Calculated properties

compound & symmetry & functional & shear modulus [GPa] & Young's modulus [GPa] \\
\hline
Ba2YTcO6 & Fm-3m & r²SCAN & 70 & 183 \\
tetragonal Pt$_4$Cu$_2$ZnAl & P4/mmm, #123 & r²SCAN & 77 & 207 \\
tetragonal Sc$_3$In(AsO$_4$)$_4$ & P$\bar{4}$m2, #115 & r²SCAN & 73 & 190 \\
orthorhombic GeS & - & r²SCAN & 29 & 67 \\
hexagonal Hf$_5$Tl$_2$B$_8$ & P$\bar{6}$m2, #187 & GGA-PBEsol & 100 & 253 \\
monoclinic Ba$_2$HgTeO$_6$ & C2/m, #12 & r²SCAN & 29 & 78 \\
Sr4NiPd3B4N4 & Pm & r²SCAN & 31 & 80 \\
trigonal Zn$_4$Sb$_2$O$_9$ & P$\bar{3}$c1, #165 & r²SCAN & 62 & 165 \\